DFT results

Calculations on the (001) face of MnP-type nickel monosilicide (#62) (11.3 Å film) with DFT-LDA yield a density of electronic states g(E) within roughly 0.2 eV on either side of the Fermi level of 0.362 states/eV per atom.
Calculations on the (100) face of WGeSi (#107) (8.1 Å film) with r²SCAN+SOC yield a density of electronic states g(E) within roughly 0.2 eV on either side of the Fermi level of 0.518 states/eV per atom.